First-principles data

Formula; System; Method; Remark; A_iso(177Hf) of the atom with the highest spin population, q = -1 [MHz]
vacant O site near the interface of (001)-oriented monoclinic HfO₂ on amorphous SiO₂; m-HfO₂, 1.7 Å from interface 2, 3×Hf coordination; HSE06 hybrid DFT; "one site in one model; this method missed its lab check"; 9.6
O-vacancy defect near the interface of an amorphous HfO₂ film on amorphous Al₂O₃; mixed Al/Hf coordination (1 Al, 3 Hf), 0.5 Å inside a-HfO₂ from interface 2; HSE06 hybrid DFT; "one site in one model; this method missed its lab check"; 15.8